First-principles data

BiMg4SbN (Cmcm)
functional: DFT-r2SCAN
electrons per atom (filled shells, Bi 6s): 1.9
band centre from the Fermi level (filled shells, Bi 6s): -10.69 eV
electrons per atom (filled shells, Bi 6p): 4.6
band centre from the Fermi level (filled shells, Bi 6p): -2.01 eV
electrons per atom (filled shells, Sb 5s): 1.8
band centre from the Fermi level (filled shells, Sb 5s): -9.01 eV

FrF2 (I4/mmm)
functional: r²SCAN shifted to the HSE06 gap
refractive index at 589 nm (across c): 1.48
refractive index at 589 nm (along c): 1.96

PtFeSrO6 (P312)
functional: DFT-r2SCAN
net magnetic moment: 0.00 μB/atom

Na3LiI4 (Cmmm)
functional: r²SCAN+rVV10
electron density of states mass: 0.29 m_e
effective density of conduction states at 300 K: 3.9e+18 per cm³
distance to the next conduction band: 0.52 eV
hole mass: 1.6 m_e
hole density of states mass: 4.5 m_e
effective density of valence states at 300 K: 2.4e+20 per cm³

Li3Ag4Zn2 (P-3m1)
functional: DFT-r2SCAN
colour CIELAB (L*): 96
colour CIELAB (a*): 0.00
colour CIELAB (b*): 2
colour CIELAB (C*): 2

Nb12TaSb3 (Pmmm)
functional: DFT-r2SCAN
interband ε2 (3 eV): 21
interband ε2 (5 eV): 11

TlPuGeS3 (P21/m)
functional: r²SCAN+rVV10
sizes of spin moments (with spin-orbit coupling, Pu): 4.49 μB

Cm5Tc2O12 (C2/m)
functional: DFT-r2SCAN
distance to the next valence band of its spin: 0.02 eV

BaPTe3 (P21/c)
functional: r²SCAN+rVV10
elastic constant (C46): -5.9 GPa

Li4Sm3TbTe8 (R-3m)
functional: r²SCAN+rVV10
remark: 4f levels left out
calculated band gap with spin-orbit coupling: 0.81 eV

Pd3Y (I4/mmm)
functional: DFT-r2SCAN
unscreened plasma energy of free electrons: 3.65 eV
lowest plasmon: 9.62 eV
sunlight absorbed by an opaque piece: 49 %
daylight through a 10 nm film: 20 %
width of hyperbolic range: 0.00 eV
mean interband ε2 from 800 to 2500 nm: 18

Ca2FeSi2 (C2/m)
functional: DFT-r2SCAN
states at the Fermi level: 0.24 per eV per atom

Ag2RhMg3 (P4/mmm)
functional: DFT-r2SCAN
unscreened plasma energy of free electrons: 6.35 eV
least unscreened plasma energy over polarisations: 6.22 eV
plasmonic quality −ε1/ε2 at 633 nm: 1.4
sunlight absorbed by an opaque piece: 24 %
daylight through a 10 nm film: 36 %
width of hyperbolic range: 0.00 eV

Ti5Fe4Co (P4/mmm)
functional: DFT-r2SCAN
electrons per atom (filled shells, Ti 3d): 2.9
band centre from the Fermi level (filled shells, Ti 3d): -2.28 eV
electrons per atom (filled shells, Fe 3d): 7.0
band centre from the Fermi level (filled shells, Fe 3d): -1.93 eV
electrons per atom (filled shells, Co 3d): 7.8
band centre from the Fermi level (filled shells, Co 3d): -2.50 eV

YMnO3 (P63cm)
functional: r²SCAN+U
electrons per atom (filled shells, Y 4d): 1.2
band centre from the valence band top (filled shells, Y 4d): -3.21 eV
electrons per atom (filled shells, Mn 3d): 4.9
band centre from the valence band top (filled shells, Mn 3d): -3.15 eV
electrons per atom (filled shells, O 2p): 5.0
band centre from the valence band top (filled shells, O 2p): -2.67 eV

C13H17BrO5S (P2_1)
functional: r²SCAN+rVV10
mean electron effective mass: 8.80 m_e

Cs4PoSe (P4/mmm)
functional: r²SCAN+rVV10
mean Bader charge (Cs): 0.73 e
mean Bader charge (Po): -1.42 e
mean Bader charge (Se): -1.50 e

Na2CeNp2S6 (C2/m)
functional: r²SCAN+rVV10
mean electron effective mass: 1.60 m_e

In4Ag4Sr3 (Immm)
functional: DFT-r2SCAN
absorption of a small sphere in water (400 to 700 nm): 36 μm²/μm³
absorption of a small sphere in water (700 to 1350 nm): 4.1 μm²/μm³

iron(II) titanate (FeTiO3) (Cmcm)
functional: r²SCAN+U
nearest neighbours (Ti–O): 1.72 Å
nearest neighbours (Fe–O): 1.89 Å

ZnPt2CaSr (Imm2)
functional: DFT-r2SCAN
nearest neighbours (Pt–Zn): 2.60 Å
nearest neighbours (Sr–Pt): 3.09 Å
nearest neighbours (Ca–Pt): 3.10 Å

NbNi4Zn5 (P4/mmm)
functional: DFT-r2SCAN
resistivity times mean free path along worst axis: 20.5 ×10⁻¹⁶ Ω m²

Ca6N3HI2 (P-3m1)
functional: DFT-r2SCAN
electron density of states mass: 2.3 m_e
effective density of conduction states at 300 K: 9e+19 per cm³
distance to the next conduction band: 0.13 eV
hole mass: 2.8 m_e
hole density of states mass: 3.6 m_e
effective density of valence states at 300 K: 1.7e+20 per cm³

WTi3C4 (I4/mmm)
functional: DFT-r2SCAN
elastic constant (C11): 643 GPa
elastic constant (C12): 133 GPa
elastic constant (C13): 131 GPa
elastic constant (C33): 630 GPa
elastic constant (C44): 209 GPa
elastic constant (C66): 210 GPa